Simulation summary

At the HSE06 ΔSCF on r²SCAN geometries level, a Zn atom (neighbours O at 1.97, 2.01, 2.06 and 2.08 Å; nearest metal Ga at 2.84 Å; 2.54 Å from the defect) at an O vacancy (charge +2; the missing O was bonded to 2 In and 2 Zn; nearest metals In at 2.4 Å, Zn at 2.4 Å, In at 2.4 Å, Zn at 2.5 Å and Zn at 3.2 Å) in amorphous InGaZnO4 generated with a cooling rate of 270 K/ps (remark: not checked against measurements; a learned potential made the glass; without the cell's charged background, about 0.2 eV higher per unit of positive charge) shows a Zn 2p binding energy relative to the average for zinc in the defect-free film of 0.83 eV.